formula, symmetry, method, result
Ti2TaMn2, Cmcm, r2SCAN, V/N 14.2 Å3/atom
As4Fe4Zr3, Pm, r2SCAN, 44 component of the elastic stiffness tensor in Voigt notation 71.4 GPa; 55 component of the elastic stiffness tensor in Voigt notation 50.1 GPa; 66 component of the elastic stiffness tensor in Voigt notation 98.9 GPa; 15 component of the elastic stiffness tensor in Voigt notation -3.9 GPa; 25 component of the elastic stiffness tensor in Voigt notation -4.8 GPa; 35 component of the elastic stiffness tensor in Voigt notation -16.2 GPa
C6F5OTl, P-1, r2SCAN+rVV10, 44 component of the elastic stiffness tensor in Voigt notation 9.3 GPa; 55 component of the elastic stiffness tensor in Voigt notation 9.4 GPa; 66 component of the elastic stiffness tensor in Voigt notation 8.5 GPa; 14 component of the elastic stiffness tensor in Voigt notation 2.0 GPa; 15 component of the elastic stiffness tensor in Voigt notation 0.6 GPa; 16 component of the elastic stiffness tensor in Voigt notation 1.6 GPa
Cs2LaSe4Y, P-3m1, r2SCAN+rVV10, distance to the convex hull 10 meV per atom; crystal binding energy relative to isolated atoms 4.68 eV per atom; mass density 4.98 g cm⁻³
BiIn2La, P4/mmm, r2SCAN+rVV10, reflectance at 450 nm 60 %; reflectance at 550 nm 63 %; reflectance at 633 nm 73 %; reflectance at 650 nm 73 %
Br8NaRb4Tl3, R-3m, r2SCAN+rVV10, mean atoms-in-molecules (AIM) basin volume for Rb 29.2 Å^3; mean atoms-in-molecules (AIM) basin volume for Na 11.1 Å^3; mean atoms-in-molecules (AIM) basin volume for Tl 33.2 Å^3; mean atoms-in-molecules (AIM) basin volume for Br 44.8 Å^3
CaLa2Zn6, P6/mmm, r2SCAN, 11 component of the elastic stiffness tensor in Voigt notation 110 GPa; 12 component of the elastic stiffness tensor in Voigt notation 41.5 GPa; 13 component of the elastic stiffness tensor in Voigt notation 37.9 GPa; 33 component of the elastic stiffness tensor in Voigt notation 56.3 GPa; 44 component of the elastic stiffness tensor in Voigt notation 19.9 GPa
Ta5Mn4Ru, P4/mmm, r2SCAN, absorptive part of the interband relative permittivity at 0.5 eV 23; absorptive part of the interband relative permittivity at 0.75 eV 16; absorptive part of the interband relative permittivity at 1 eV 16; absorptive part of the interband relative permittivity at 1.25 eV 18; absorptive part of the interband relative permittivity at 1.5 eV 23; absorptive part of the interband relative permittivity at 2 eV 34
Pt3Sr4Zn, Pmm2, r2SCAN, bulk modulus K 46 GPa
Ni6SnZr, P4/mmm, r2SCAN, occupation n_5p per Sn atom 3.0; occupied Sn 5p band centre relative to EF -4.65 eV
Br3PRb, P-1, r2SCAN+rVV10, occupation n_4p per Rb atom 6.0; occupied Rb 4p band center relative to the valence band maximum -9.43 eV; occupation n_3p per P atom 2.9; occupation n_4p per Br atom 5.4; occupied Br 4p band center relative to the valence band maximum -1.94 eV
Co3Hf2Sc, P4/mmm, r2SCAN, "L* 72; CIELAB a* (+ red, − green) -2; yellowness (b*) -6; CIE 1976 a,b chroma 6"
Cs2O2PdRb, Pnnm, r2SCAN+rVV10, m*_DOS (electrons) 11 m_e; effective conduction band density of states (300 K) 9.7e+20 cm⁻³; splitting between the lowest CB and the next like-spin CB 0.00 eV; effective mass of holes 7.1 m_e; valence-band density-of-states effective mass 9.1 m_e; effective density of states at the valence band edge at 300 K 6.9e+20 cm⁻³
AuCuMg2Sc2Zn2, P-4m2, r2SCAN, Sc 3d projected DOS at the Fermi level (states/eV per Sc atom) 1.13; Cu 3d projected DOS at the Fermi level (states/eV per Cu atom) 0.088; Au 5d projected DOS at the Fermi level (states/eV per Au atom) 0.088; Zn 3d projected DOS at the Fermi level (states/eV per Zn atom) 0.011
Ca3MgS4, P4/mmm, r2SCAN shifted to the HSE06 gap, "threshold energy for direct absorption of 1 per micrometer 4.16 eV; calculated E_onset − Eg 0.76 eV; threshold energy for direct absorption of 10 per micrometer 4.54 eV; linear absorption coefficient (direct transitions, 589 nm) 0.00 per μm; limiting efficiency of a 0.5-micrometre-thick solar cell based on the direct absorption spectrum 0.1 %"
TiPd9Al2, P4/mmm, r2SCAN, nearest-neighbour bond length d(Pd–Al) 2.70 Å; smallest palladium–palladium separation d_min 2.74 Å; nearest-neighbour bond length d(Ti–Pd) 2.74 Å